Simulation summary

hydroxylated β-Ga2O3(010), with 5.8 terminal OH and 5.8 bridging OH per nm², surface O atom (bonded to 2 Ga, and to Zn of the adsorbate; 1.8 Å below the adsorbate-free surface's top heavy atom; one of 2 alike) beside the adsorbed product of the step O-H* + O-ZnEt* → (O)2Zn* + C2H6 (earlier: ZnEt2 binds at O-H and loses Et as C2H6), coverage 0.73 per nm² by r²SCAN+rVV10 (remark: the product may have lower forms) → shortest bond length O-Ga 1.82 Å, longest bond length O-Ga 1.88 Å, bond length O-Zn (to the adsorbate) 1.98 Å